First-principles data

NdS in Fm-3m by DFT-PBE => lattice parameter a 5.783 Å, D_calc 6.055 g/cm^3, average nearest-neighbor distance ⟨d_NN⟩ 2.892 Å, shortest S nearest-neighbour distance 2.892 Å, largest S–ligand distance in the first coordination shell 2.892 Å [lab value: a = 5.69 Å (NaCl type), density 6.36 g/cm³ (cubic)]
Pb₂CdFeO₄ in Pmmm, orthorhombic by DFT-PBE => magnetization M 0.4 Bohr magnetons per atom